Simulation summary

Compound & Space group & Case & Method & Energy in LDA above the mixture of its competing phases [meV per atom] \\
\hline
Ni4Sb3Te5 & R3 & compare: mixture & LDA against the same mixture relaxed again & 25 \\